[HSEsol] La2ScAlO6 in #148, (0001) plane strained biaxially by -0.8%: computed smallest direct gap = 6.128 eV
[PBEsol0] Sc2Ge2Se2S3 in #156: computed smallest direct gap = 1.954 eV
[PBE] Al2ScTaO7 in #65: computed smallest direct gap = 2.064 eV
[HSE06] Al2PAs in #156, at the lattice parameters of Ga2PAs: computed smallest direct gap = 2.569 eV
[PBEsol] YSc2In3N6 in #12: computed smallest direct gap = 0.351 eV
[PBE+D3(BJ)] LuTlAsCl, two-dimensional crystal: computed smallest direct gap = 2.388 eV
[WC] LiH in Fm-3m: computed smallest direct gap = 2.817 eV
[r²SCAN+D3(BJ)] BiSbSTe2 in #160: computed smallest direct gap = 0.354 eV